Formula & Space group & System & Functional & Result & expt. \\
\hline
AgBaSF & P4/nmm, no. 129 & point defect $\mathrm{As_{S}}$, substituted fraction x = 1/8 & DD-r2SCANH & calculated largest gap near E$_{F}$ 1.924 eV; calculated energy separation between the highest filled and lowest empty states 0.000 eV; maximum local spin moment 0.336 Bohr magnetons & - \\
tavorite-type VPO$_{4}$F & - & - & GGA-PBEsol & calculated largest gap near E$_{F}$ 1.711 eV; calculated energy separation between the highest filled and lowest empty states 0.000 eV & - \\
Al$_{7}$As$_{2}$Sb$_{5}$ & P1, no. 1 & point defect $\mathrm{As_{Sb}}^{×}$ (site 2 of 5), 42-site supercell & HSE06 & calculated largest gap near E$_{F}$ 1.051 eV; calculated energy separation between the highest filled and lowest empty states 1.051 eV & - \\
HgZn2Se3 & Cc & Au substituting for Hg, 1 in 6 & HSE06 & calculated largest gap near E$_{F}$ 1.017 eV; calculated energy separation between the highest filled and lowest empty states 0.000 eV & - \\
HP-clinoenstatite magnesium metasilicate & - & point defect $\mathrm{C_{O}}$ (4-fold site), substituted fraction x = 1/24 & HSE06 & calculated largest gap near E$_{F}$ 3.563 eV; calculated energy separation between the highest filled and lowest empty states 3.563 eV; total spin moment m$_{s}$ of the cell 2 Bohr magnetons; maximum local spin moment 0.964 Bohr magnetons & undoped MgSiO3 (enstatite, Pbca): band gap 8.8 eV (300 K, normal-incidence specular reflectance) \\
Zn$_{3}$HgTe$_{4}$ & R3m, no. 160 & - & HSE06 & calculated largest gap near E$_{F}$ 1.212 eV; calculated energy separation between the highest filled and lowest empty states 1.212 eV & - \\
GeSi$_{4}$C$_{4}$Sn & I-4, no. 82 & - & LDA & calculated largest gap near E$_{F}$ 1.009 eV; calculated energy separation between the highest filled and lowest empty states 1.009 eV & - \\
La$_{3}$SO$_{3}$ & R-3, no. 148 & - & optB88-vdW & calculated largest gap near E$_{F}$ 2.537 eV; calculated energy separation between the highest filled and lowest empty states 0.246 eV & - \\